Calculated properties

When the isolated neutral In–Pt diatomic system (lowest electronic state found, relative to the separate atoms) is calculated with scalar-relativistic ωB97M-V (remark: not checked against measurements), the interaction energy (0.9 Å apart) is 479.8 eV and the interaction energy (1 Å apart) is 304.1 eV.